DFT results

At the HSE12s level, rhombohedral lanthanum gallium oxide in R-3c, rhombohedral (biaxially strained by +2.4% in the (0001) plane) shows a theoretical smallest direct gap of 5.369 eV. In experiments on unstrained LaGaO3 (orthorhombic perovskite, Pnma), the band gap is 4.4 eV.

According to AM05, Hg<sub>2</sub>Mg<sub>2</sub>Se<sub>3</sub>Te in P3m1, trigonal (biaxially strained by -1% in the (0001) plane) (remark: doubtful: the gap is so narrow that the bands may be crossed or inverted) has a theoretical smallest direct gap of 0.042 eV.

According to AM05, Cd<sub>5</sub>Mg<sub>3</sub>S<sub>8</sub> in R3m, rhombohedral has a theoretical smallest direct gap of 1.624 eV.

At the hybrid DFT (HSE06) level, beta-gallium sesquioxide (biaxially strained by +2.4% in the (100) plane) shows a theoretical smallest direct gap of 4.078 eV. As measured, unstrained Ga2O3 (β, C2/m) has a smallest direct gap of 4.9 eV (ARPES).

According to hybrid DFT (HSE06), Ga<sub>3</sub>InP<sub>2</sub>Sb<sub>2</sub> in P-4m2, tetragonal has a theoretical smallest direct gap of 0.744 eV.

According to hybrid DFT (HSE06), VAgBeO<sub>4</sub> in I-4, tetragonal has a theoretical smallest direct gap of 3.675 eV.

At the hybrid DFT (HSE06) level, Rb2TiCl4Br2 in I4/mmm shows a theoretical smallest direct gap of 3.153 eV.

According to M06-2X, GeSi7 in Cm has a theoretical smallest direct gap of 3.333 eV.

At the M05 level, Cu<sub>2</sub>TeBr<sub>6</sub> in R-3, rhombohedral (under uniaxial strain of +2.4% in the [1-100] direction) shows a theoretical smallest direct gap of 3.627 eV.

According to DD-RSH-CAM, Sr<sub>3</sub>BrCl<sub>5</sub> in Amm2, orthorhombic (in the Ba<sub>3</sub>BrCl<sub>5</sub> lattice) has a theoretical smallest direct gap of 7.658 eV.

According to M06-2X, Ti<sub>2</sub>N<sub>2</sub>O in I4/mmm, tetragonal (in the Hf<sub>2</sub>N<sub>2</sub>O lattice) has a theoretical smallest direct gap of 4.958 eV.

According to DFT-PBEsol, Zn<sub>3</sub>PI<sub>3</sub> in Pm, monoclinic has a theoretical smallest direct gap of 1.950 eV.

According to DFT (r2SCAN), InSb<sub>2</sub>S in P-1, triclinic (in the InSb<sub>2</sub>Se lattice) has a theoretical smallest direct gap of 1.073 eV.

At the hybrid DFT (HSE06) level, SnAg<sub>2</sub>MgSe<sub>4</sub> in I-42m, tetragonal (biaxially strained by -0.5% in the (100) plane) shows a theoretical smallest direct gap of 1.048 eV, a strain energy per atom of 0.173 meV/atom and a mean in-plane stress σ<sub>∥</sub> (positive = tensile) of -0.199 GPa.

According to DFT (LDA), Zr<sub>3</sub>Cd<sub>2</sub>O<sub>8</sub> in C2/m, monoclinic has a theoretical smallest direct gap of 3.233 eV.

According to hybrid DFT (HSE06), Ca<sub>2</sub>SrBaO<sub>2</sub>Te<sub>2</sub> in P3m1, trigonal has a theoretical smallest direct gap of 2.656 eV.

According to TM, R-Nb2O5 in C2/m (-2% uniaxial strain along [010]) has a theoretical smallest direct gap of 3.011 eV. When unstrained Nb2O5 (orthorhombic, Pbam) is measured, the band gap is 3.5 eV.

According to r²SCAN0, AlB2N3 in P3m1 has a theoretical smallest direct gap of 6.901 eV.

According to hybrid DFT (HSE06), SnAu<sub>2</sub>S<sub>2</sub>Se in Cmc2<sub>1</sub>, orthorhombic has a theoretical smallest direct gap of 2.261 eV.

According to DFT-PBEsol, zinc-blende CdTe in F-43m (+1.5% uniaxial strain along [110]) has a theoretical smallest direct gap of 0.599 eV. Experimentally, unstrained CdTe (zincblende, F-43m) has a band gap of 1.43 eV (298 K).

According to RS-DDH, cubic spinel zinc orthogermanate in Fd-3m, cubic has a theoretical smallest direct gap of 4.097 eV. In experiments on Zn2GeO4 (R-3), the band gap is 4.68 eV.

At the DFT-PBEsol level, ZnCsSbCl<sub>6</sub> in P312, trigonal shows a theoretical smallest direct gap of 3.406 eV.

According to evGW0@r²SCAN, ZnO (zinc monoxide) in P4<sub>2</sub>/mnm, tetragonal (under uniaxial strain of +0.8% in the [001] direction) has a theoretical smallest direct gap of 2.756 eV. When unstrained ZnO (P63mc) is measured, the band gap is 3.25 eV (direct).

According to sX-LDA, Al<sub>2</sub>GaSb<sub>3</sub> in I-4m2, tetragonal has a theoretical smallest direct gap of 1.208 eV.

At the r²SCAN50 level, In<sub>6</sub>NP<sub>4</sub>As in P3m1, trigonal shows a theoretical smallest direct gap of 1.962 eV.

At the hybrid DFT (HSE06) level, BaSO<sub>3</sub> (barium sulphite) in P2<sub>1</sub>/m, monoclinic shows a theoretical smallest direct gap of 5.921 eV.

According to DSH+SOC, PbO<sub>2</sub> (plumbic oxide) in I4/m, tetragonal (under uniaxial strain of -4.5% in the [110] direction) has a theoretical smallest direct gap of 2.469 eV.

According to hybrid DFT (HSE06), Ag<sub>2</sub>SrBaTe<sub>2</sub>F<sub>2</sub> in P4mm, tetragonal has a theoretical smallest direct gap of 2.308 eV.

At the DD-r²SCANH level, AlLiCs<sub>2</sub>Cl<sub>6</sub> in Fm-3m, cubic (biaxially strained by +0.75% in the (111) plane) shows a theoretical smallest direct gap of 7.307 eV.

At the WC level, AuCaSrSb in F-43m, cubic (in the SrCaAuBi lattice) shows a theoretical smallest direct gap of 0.423 eV.

At the GLLB-SC level, Al<sub>4</sub>GaInP<sub>6</sub> in P3m1, trigonal (biaxially strained by -2% in the (0001) plane) shows a theoretical smallest direct gap of 2.488 eV.

At the hybrid DFT (HSE06) level, Nb2Ru3Sn2 in R3m shows a theoretical smallest direct gap of 1.423 eV and an orientationally averaged effective hole mass (harmonic average) of 0.472 m₀.